First-principles data

| crystal | symmetry | theory | remark | highest optical phonon frequency at Γ [cm^-1] |
|---|---|---|---|---|
| GeSn2N4 | Pm | MACE-MPA-0 (machine-learned potential) | without LO-TO splitting | 766 |
| Ag2 O5 Si2 | P2 | SevenNet-0+D3(BJ) (machine-learned potential) | without LO-TO splitting | 1115 |